Computed values

crystal & system & theory & remark & long-range migration barrier from the lowest-energy site, charge state +1 [eV] \\
\hline
interstitial H in amorphous Sn-Zn-O with an Sn/Zn atomic ratio of 1/2 & simulation cell of 154 atoms, sample ID 5 & HSE06 (relaxed in HSE06) & a learned potential made the glass; the activation energy is too high, to judge by measurements on In-Ga-Zn oxides & 1.22 \\